First-principles data

Task: estimate the r²SCAN+rVV10 result for a polar o-phase (Pca21) HfO₂ (110) film with 4 layers of metal ions and vacuum on both sides (polar axis c, bare) (remark: not checked against measurements).
Answer: surface stress along the 5.04 Å cell edge (tensile positive) -3.07 N/m, surface stress ⊥ 5.04 Å cell edge (+ tensile, − compressive) 0.95 N/m and absolute value of the shear surface stress τ_xy with x parallel to the 5.04 Å lattice vector 0.01 N/m

Task: estimate the r²SCAN+rVV10 result for a polar o-phase (Pca21) Hf₀.₅Zr₀.₅O₂ (101) film with 12 layers of metal ions and vacuum on both sides (polar axis c, Hf and Zr in alternate planes, with 3 H2O taken up on each face and 1 × (H⁺ taken off on the positive face and H⁺ added on the negative face) per 37 Å² cell) (remark: not checked against measurements).
Answer: surface stress along the 5.04 Å cell edge (tensile positive) 0.41 N/m, surface stress ⊥ 5.04 Å cell edge (+ tensile, − compressive) 1.37 N/m and absolute value of the shear surface stress τ_xy with x parallel to the 5.04 Å lattice vector 0.91 N/m